Calculated properties

r2SCAN+U shifted to the HSE06 gap run on FrMnGaF6 in Imma finished: n (E ∥ a, λ = 589 nm) = 1.51, real part of the refractive index for E ∥ b at 589 nm = 1.52, index of refraction for c-polarized light (589 nm) = 1.51
r2SCAN shifted to the HSE06 gap run on rock-salt-derived Mg2N3Nb in C2/m, No. 12 finished: refractive index approximately perpendicular to (001) at a wavelength of 589 nm = 2.93, real part of the refractive index for E ∥ b at 589 nm = 3.19, n (λ = 589 nm, E at 6° to a) = 3.21